At the TASK on r2SCAN geometries level, antimony-doped germanium (Fd-3m) with a substitutional dopant concentration of 8.1×10²⁰ cm⁻³ (1.85 at.%) (neutral dopants in a periodic supercell, undoped r2SCAN lattice parameters, without SOC, CBM taken at L) (remark: the same calculation in HSE06 missed its lab check; the band edge that is followed isn't the host's outermost in this method) shows a computed bandgap shift upon doping, measured between the host-like band edges of -0.009 eV.
According to HSE06 ΔSCF on r2SCAN+rVV10 geometries, an N atom (in C6H17N2OZr; bonded to 2 C and Zr) of the adsorbed product of the step O-Zr(NEtMe)3* + H2O → O-Zr(NEtMe)2(OH)* + HNEtMe (earlier: Zr(NEtMe)4 binds at O-H and loses NEtMe as HNEtMe) on OH-terminated amorphous InGaZnO4 (6.9 OH nm⁻²) (0.86 nm⁻² coverage) (remark: not checked against measurements; one small patch, and a learned potential made the glass; the surface is metastable, as it has a lower form; the product may have lower forms) has a N 1s binding energy minus that of N bonded to 2 C and Zr in gas-phase Zr(NEtMe)4 of -0.02 eV.
According to r2SCAN ΔSCF on r2SCAN+rVV10 geometries, a C atom (bonded to 2 H and 2 C) of intact adsorbed EtCOOH on dried amorphous SiO2 substrate with exposed, strained silicon sites and 1.4 × 10¹⁴ free OH groups per cm² (0.69 nm⁻² coverage) (remark: not checked against measurements; one small patch, and a learned potential made the glass; the surface is metastable, as it has a lower form; at best metastable, as a reacted form is lower) has a core-level C 1s binding-energy shift (relative to C bonded to 2 H and 2 C in gaseous EtCOOH) of 0.62 eV, an initial-state part of the C 1s shift (relative to C bonded to 2 H and 2 C in gaseous EtCOOH) of 1.29 eV and a final-state (screening) part of the C 1s shift (relative to C bonded to 2 H and 2 C in gaseous EtCOOH) of -0.67 eV.
According to PBEsol on HSE06 geometries, an O-for-P substitution in zinc-blende InP (charge 0, spin 1/2, about Td symmetry, nucleus: In with 4 P at 2.56 to 2.58 Å, 6.38 Å from the atom with the most spin, mean of 12 alike) (remark: the isotropic part lacks core polarization) has an isotropic part of the ¹¹⁵In hyperfine interaction of 77.3 MHz and a ¹¹⁵In dipolar hyperfine coupling T (A∥ = A_iso + 2T) of 2.50 MHz.